DFT (PBEsol) gives Sr2CaPbSe4 (space group P2/m) a hole mass (harmonic mean over directions) of 0.608 m_e, a shear modulus (Hill average) of 29.03 GPa, a Young's modulus (Hill average) of 72.71 GPa, a Poisson's ratio (Hill average) of 0.252, a longitudinal speed of sound in a polycrystal of 4.037 km/s and a transverse speed of sound in a polycrystal of 2.324 km/s.
HISS gives a sheet of YInI6 (space group C2) (1 layer) an ionization energy of 7.5 eV.